DFT results

- MoRu3 [Pmmn], (001) face, top layer 2 Ru, then MoRu: DFT-r2SCAN surface energy 2.70 J/m²
- ordered Ga0.25Al0.75N [Cm]: DFT-r2SCAN volume 10.7 Å^3/atom
- SrCa3Cu [P2_1/m], (10-1) face, top layer Ca, then Ca and Sr: DFT-r2SCAN displacement of surface calcium atoms away from the middle of the slab -0.05 Å
- Na3SmBr6 [R-3], Hf on Sm's site: r2SCAN+rVV10 with HSE06 band edges ZPL position for hole capture by a center of charge 0 3.91 eV, reorganization energy for hole capture by the q = 0 defect 0.70 eV, average phonon energy ⟨ħω⟩ for hole trapping at a defect of charge 0 23 meV, Huang–Rhys factor S (lower bound, hole capture, q = 0) 31.0, classical barrier height E_b for nonradiative h⁺ capture at q = 0 3.67 eV, PL peak position for radiative hole capture by the 0 charge state 3.21 eV
- Rb4CdBr6 [R-3c], (10-11) face, top layer Br, then half a plane of Rb and Rb: r2SCAN+rVV10 average surface energy 0.33 J/m², occupied surface-state level above the bulk VBM 0.12 eV, mean surface stress (f_xx + f_yy)/2 (tension positive) 0.0 N/m
- GaAlN2 [I-42d], (102) surface, ending in GaAlN2 over GaAlN2: DFT-r2SCAN displacement of surface nitrogen atoms away from the middle of the slab 0.00 Å, displacement of surface aluminum atoms away from the middle of the slab -0.20 Å, displacement of surface gallium atoms away from the middle of the slab -0.19 Å
- CaGa2Al2 [I4/mmm], (112) face, top layer Ga, then CaAl2: DFT-r2SCAN direction-averaged surface stress (tensile positive) 1.8 N/m
- MgTe1−xOx (x = 0.062) [P6_3mc], random solid solution: r2SCAN+rVV10 mean Mg–Te NN distance 2.79 Å, mean Mg–O NN distance 2.10 Å